With r²SCAN, we obtain for the substitutional Ru-Cl pair (both on Mo sites) in molybdenum (Mo) (Im-3m, no. 229) (supercell of 108 sites, pair 4.76 Å apart on sites 4.46 Å apart, no host atom adjacent to both) a change in the relaxation volume on pairing of 0.0 Å³, a largest displacement of a host atom of 0.08 Å, a Bader charge of Ru of -0.82 e, a shortest Ru-Mo distance of 2.74 Å, a displacement of Ru off the lattice site of 0.00 Å and a Bader charge of Cl of -0.79 e. With r²SCAN, we obtain for the substitutional Cu-Cu pair on Ru sites in ruthenium aluminide (RuAl) (Pm-3m, no. 221) (CsCl-type, supercell with 108 lattice sites, 3.08 Å apart after relaxation, sites 2.98 Å apart in the perfect lattice, 4 host neighbours in common) a change in the relaxation volume on pairing of 0.4 Å³, a largest displacement of a host atom of 0.08 Å, a Bader charge of Cu of -0.72 e, a shortest Cu-Al distance of 2.63 Å and a displacement of Cu off the lattice site of 0.05 Å. With r²SCAN, we obtain for the substitutional Mg-Mg pair on Cu sites in copper (Cu) (Fm-3m, no. 225) (108-site supercell, pair separation 3.54 Å, lattice-site separation 3.57 Å, 4 common host neighbors) a change in the relaxation volume on pairing of 0.9 Å³, a largest displacement of a host atom of 0.09 Å, a Bader charge of Mg of 1.53 e, a shortest Mg-Cu distance of 2.58 Å and a displacement of Mg off the lattice site of 0.02 Å. Calculations on a pair of hydrogen and oxygen interstitials in rhodium (Rh) (Fm-3m, no. 225) (108-site cell, d(H–O) = 3.26 Å, 1 host neighbor in common, CN(H–Rh) = 6, CN(O–Rh) = 4) with r²SCAN yield a change in the relaxation volume on pairing of 0.1 Å³, a largest displacement of a host atom of 0.27 Å, a Bader charge of H of -0.08 e, a shortest H-Rh distance of 1.83 Å, a Bader charge of O of -0.85 e and a shortest O-Rh distance of 1.91 Å. Calculations on the carbon-nitrogen complex with each atom occupying its own nickel vacancy in an off-centre position in nickel monosilicide (NiSi) (Pnma, no. 62) (MnP prototype, supercell of 96 sites, d = 2.80 Å, d_site = 2.65 Å, no host neighbours in common, C next to 4 Si, N next to 3 Si and 1 Ni) with r²SCAN yield a change in the relaxation volume on pairing of -1.8 Å³, a largest displacement of a host atom of 0.75 Å, a Bader charge of C of -2.64 e, a shortest C-Si distance of 1.85 Å, a displacement of C off the lattice site of 0.97 Å and a Bader charge of N of -2.19 e. Calculations on the Cu-F pair (Cu on Ru's site and F off-centre on a vacant Ru site) in Ru (P63/mmc) (96-site supercell, 3.44 Å apart, on lattice sites 3.79 Å apart, sharing 2 host neighbours, F beside 3 Ru) with r²SCAN yield a change in the relaxation volume on pairing of -0.1 Å³, a largest displacement of a host atom of 0.06 Å, a Bader charge of Cu of 0.04 e, a shortest Cu-Ru distance of 2.64 Å, a displacement of Cu off the lattice site of 0.00 Å and a Bader charge of F of -0.68 e.